## VOs (B2) at Os richness 1
PBE surface energies in the Wulff construction results
share of {100} facets: 12.7 %

## CuZn (B2) with Zn richness of 1
PBE (five facets) results
share of {100} facets: 9.60 %
share of the leading facets: 54.2 %
spread of the work function: 145 meV
mean surface stress: 1.14 N/m

## AuMg (B2) with Mg richness of 0.95
PBE surface energies in the Wulff construction results
share of {100} facets: 17.5 %

## ScCo (B2) with Co richness of 0.25
PBE (five facets) results
share of {100} facets: 75.3 %
mean work function: 3.29 eV
mean surface stress: 0.293 N/m